Simulation summary

According to r2SCAN+rVV10, a-In2O3-SnO2-ZnO-Al2O3 (32.3 mol% ZnO, 23.9 mol% In2O3 and 5.2 mol% Al2O3, balance SnO2) (remark: a learned potential made the glass) has a mass density (ρ) of 6.313 g/cm³, an E-modulus of 111 GPa, an average cation CN of 5.33, an average bond distance of 2.069 Å and a formation energy per atom of -1.84 eV per atom.